LiSiBO4 (#82); HSE06; calculated VBM–CBM gap 8.59 eV
Cs2Ag3TeBr3 (#25); r2SCAN+rVV10; magnetic moment per atom 0.00 μB per atom
Si: the Si(001) surface with 4 O and 1 H added, structure 2d3d45; PBEsol; total energy change from the initial state -7.01 eV
YZrSi2 (#31); r²SCAN; density ρ 5.02 g/cm^3; decomposition energy ΔE_d (compound minus competing phases) 42 meV atom⁻¹; atomization energy per atom 5.69 eV/atom; DOS at the Fermi level 0.45 per eV per atom